DFT results

At the HSE06 ΔSCF on r2SCAN+rVV10 geometries level, a surface Hf atom (bonded to 4 O, and to O of the adsorbate; 0.8 Å below the adsorbate-free surface's top heavy atom) beside intact adsorbed acetic acid on clean m-HfO2(001) (adsorption density 0.95 nm⁻²) (remark: its lab check passed, but had no case like this; the surface is metastable, as it has a lower form; at best metastable, as a reacted form is lower; a bond of the surface opens; less sure for a transition metal in a compound) shows a core-level Hf 4f7/2 binding-energy shift (relative to the substrate's own line) of -0.17 eV.